wolframite InTaO4 (P2/c), neutral In vacancy, 24-atom cell
functional: r2SCAN meta-GGA
mean outward displacement of first-shell atoms from the defect site: 0.147 Å
greatest distance moved by any host atom: 0.341 Å

BaCuP (P6₃/mmc), neutral copper vacancy, 24-atom cell
functional: DFT-LDA
average DOS within approximately ±0.4 eV of the Fermi level: 0.312 states/eV per atom